Crystal	Symmetry	System	Method	Remark	Surface energy [J/m²]	experimental value
ordered PtGe0.5Si0.5	Pmn2_1	(100) surface plane, t_film = 3.7 Å	PET-OMat-S (machine-learned potential)	-	0.83	-
ordered Mg0.6Zn0.4O	C2/m	(100) surface plane, t_film = 4.4 Å	PBE+D3	doubtful: it includes the strain energy of another functional's geometry	2.85	-
MgSnO2	P2_1/m	(010) surface plane, t_film = 3.5 Å	r2SCAN	doubtful: it includes the strain energy of another functional's geometry	0.85	-
CuO	P4_2/mmc	(101) surface plane, t_film = 7.6 Å	PBE+D3(BJ)	doubtful: it includes the strain energy of another functional's geometry	1.03	-
ZrTiN	Cmmm	(010) surface plane, t_film = 11.5 Å	SevenNet-l3i5 (machine-learned potential)	-	1.46	-
NbRu2Al	P4/mmm	(110) surface plane, t_film = 4.4 Å	PW91	doubtful: it includes the strain energy of another functional's geometry	2.22	-
NaLi5P2	P3m1	(11-20) surface, 10.8 Å film	LDA	doubtful: it includes the strain energy of another functional's geometry	0.75	-
ZnTe	F-43m	(110) surface, 6.6 Å film	bond-order (force field)	-	0.74	surface energy 0.56 J/m² ((110) face, fracture energy, fracture experiments)
Ga2BSbAs2	P3m1	(11-20) surface plane, t_film = 9.7 Å	PET-OMAD-S+D3(BJ) (machine-learned potential)	-	1.01	-
TaTiSi4	F222	(110) surface plane, t_film = 8.3 Å	PBEsol	-	2.69	-
ordered Hf0.5Ti0.5Si	Pmn2_1	(010) surface plane, t_film = 6.6 Å	PBEsol	-	2.80	-
ordered In0.5Al0.5N	P3m1	(11-20) surface plane, t_film = 9.9 Å	PBEsol	-	1.47	-
ordered W0.5Mo0.5N	Pmm2	(110) surface plane, t_film = 5.0 Å	r2SCAN	-	1.92	-
B2NP	R3m	(11-20) surface plane, t_film = 8.6 Å	SevenNet-l3i5 (machine-learned potential)	-	0.05	-
MgCd2SeTe2	Cm	(010) surface plane, t_film = 11.2 Å	PBEsol	-	0.32	-
NbPdSi	Pnma	(001) surface plane, t_film = 3.7 Å	PBE	-	2.05	-
V	Im-3m	(110) surface plane, t_film = 12.7 Å	PBEsol	doubtful: it includes the strain energy of another functional's geometry	2.62	V (bcc, Im-3m): mean surface energy 2.5 J/m²
B2 MgLi	Pm-3m	(110) surface, 9.7 Å film	MEAM (force field)	-	0.56	-
ZrS2	Pca2_1	(100) surface plane, t_film = 9.6 Å	r2SCAN	-	1.03	-
cubic BN	-	(110) surface plane, t_film = 8.9 Å	MACE-MPA-0 (machine-learned potential)	-	2.88	-
chalcopyrite MgSiN2	-	(110) surface plane, t_film = 4.9 Å	PBEsol	-	2.22	-
ordered In0.5Ga0.5As	P3m1	(11-20) surface plane, t_film = 6.2 Å	PBEsol	-	0.53	-
Co2Ni3	Immm	(001) surface plane, t_film = 18.4 Å	MEAM (force field)	-	2.04	-
Y4AgHg2In	R-3m	(11-20) surface plane, t_film = 5.2 Å	r2SCAN	-	1.02	-
TlAlPAs	P3m1	(11-20) surface plane, t_film = 8.2 Å	MACE-MPA-0 (machine-learned potential)	-	0.44	-
PdNi	R-3m	(10-10) surface plane, t_film = 5.4 Å	PW91	doubtful: it includes the strain energy of another functional's geometry	1.82	-
Li3Al2	R-3m	(0001) surface plane, t_film = 4.7 Å	r2SCAN	doubtful: it includes the strain energy of another functional's geometry	0.77	-
L12 Cu3Au	Pm-3m	(111) surface, 11.0 Å film	PET-OMAD-S (machine-learned potential)	-	1.38	-
ordered Mg0.5Zn0.5O	C2/m	(010) surface plane, t_film = 4.6 Å	rigid-ion Morse (force field)	-	2.02	-
wurtzite HgTe	-	(10-10) surface plane, t_film = 12.0 Å	revPBE	doubtful: it includes the strain energy of another functional's geometry	0.01	-
Zr3C2	R-3c	(0001) surface plane, t_film = 8.0 Å	SevenNet-l3i5 (machine-learned potential)	-	0.74	-
ZnSiN2	R3m	(11-20) surface plane, t_film = 7.7 Å	PBE	-	1.00	-